| Compound | Symmetry | System | Theory | Remark | Result | experiment |
|---|---|---|---|---|---|---|
| Pd₂Ga₃ | P3̄m1 | - | DFT-r2SCAN | - | volume 16.2 Å3/atom | - |
| L12 CrNi₃ | - | uniaxial strain ∥ [001]: +2%, transverse dimensions constant | DFT-PBEsol | without LO-TO splitting | highest phonon wavenumber at q = 0 (without LO–TO splitting) 277 cm⁻¹ | - |
| Ti2Si | I4/mcm | - | DFT-PBEsol | - | volume 15.1 Å3/atom | - |
| CrMn₂Ni | Fm3̄m | - | DFT (LDA) | doubtful; without LO-TO splitting | highest phonon wavenumber at q = 0 (without LO–TO splitting) 245 cm⁻¹ | - |
| WAuSe₄ | P2/m | lattice parameters set to CrAuSe₄ values | DFT-PBEsol | - | DOS near E_F (about ±0.4 eV) 0.464 states/eV per atom; largest normal-mode wavenumber at the simulation cell's Brillouin-zone center 223.0 cm⁻¹ | - |
| KInO2 | P63/mmc | +2% biaxial strain in the (11-20) plane | DFT-HSE06 | - | volume 14.9 Å3/atom | - |
| LiSrAs | P4/nmm | - | DFT-PBEsol | - | bulk elastic modulus 43 GPa | - |
| Mo₂RuNi | Pmm2 | - | DFT-r2SCAN | - | mass per unit volume 10.58 g/cm³; mean nearest-neighbour distance 2.647 angstrom; a 2.734 angstrom; length of lattice vector b 4.311 angstrom; unit-cell parameter c 4.684 angstrom; average nearest-neighbor distance at the 12-coordinate Ru site 2.696 angstrom | - |
| VGaFe2 | P4/mmm | - | DFT (LDA) | - | DOS near E_F (about ±0.2 eV) 0.288 states/eV per atom; Fermi-surface average of v_F 2.230 10⁵ m/s | - |
| Cd₃STe₂ | Cm | - | HISS | - | calculated band-gap energy 1.33 eV | - |
| W₂N₃ | P6₃/mmc | - | rVV10 | - | enthalpy of formation -0.14 eV per atom | - |
| VW₃ | Immm | - | DFT-PBEsol | - | Hill-averaged Poisson ratio 0.305; polycrystalline longitudinal sound velocity 5.295 km s⁻¹; transverse sound velocity v_t of the polycrystalline aggregate 2.805 km s⁻¹; θ_D^el 378.5 K | - |
| Ga₃BP₃Bi | Amm2 | - | PET-OMat-S (machine-learned potential) | - | G_VRH 45.08 GPa; Hill Young's modulus E_H 111.1 GPa; Hill-averaged Poisson ratio 0.232; polycrystalline longitudinal sound velocity 5.006 km s⁻¹; transverse sound velocity v_t of the polycrystalline aggregate 2.957 km s⁻¹; θ_D^el 353.5 K | - |
| NiPdCu₈In₂ | Immm | - | DFT-HSE06 | - | volume 13.7 Å3/atom | - |
| MgInGaO₄ | R3m | - | SevenNet-l3i5 (machine-learned potential) | - | volume 12.1 Å3/atom | - |
| In6As5N | P31m | -1% biaxial strain in the (10-10) plane | GFN1-xTB (tight binding) | - | volume 25.3 Å3/atom | - |
| ilmenite-type MgGeO₃ | R3̄ | - | DFT-PBEsol | - | enthalpy of formation -2.27 eV per atom | MgGeO3 (phase not stated): formation enthalpy = -1208.3 kJ/mol (298 K) |
| K6Au2IBr3 | C2 | - | DFT (LDA) | - | directional harmonic mean hole mass ⟨1/m_h*⟩⁻¹ 3.506 m_e | - |
| AgAuCl₄ | C2/c | ε_biax = +2% in the (001) plane, all other strains zero | rVV10 | - | E(ε) − E(0) 2.577 meV per atom; half-trace of the in-plane stress tensor (compression negative) 0.777 GPa | - |
| Ca3GaO | Pm-3m | - | DFT (LDA) | - | volume 20.3 Å3/atom | - |
| ordered LuSBr₀.₅I₀.₅ | Pmm2 | - | r2SCAN+D3(BJ) | - | calculated band-gap energy 2.91 eV | - |
| ordered In₀.₂₅Al₀.₇₅Sb₀.₅As₀.₅ | Cm | under biaxial strain of -0.8% in the (010) plane | DFT-HSE06 | - | volume 27.0 Å3/atom | - |
| RhRuAl2 | Fm-3m | on the lattice of RhCoAl2 | DFT-PBEsol | - | wavenumber of the lowest-lying optical phonon at the Brillouin zone centre (negative if imaginary) 245.8 cm⁻¹ | - |
| ordered Hg₀.₂Zn₀.₈Te | I4̄m2 | external pressure of 2 GPa | DFT-r2SCAN | without LO-TO splitting | highest phonon wavenumber at q = 0 (without LO–TO splitting) 203 cm⁻¹ | - |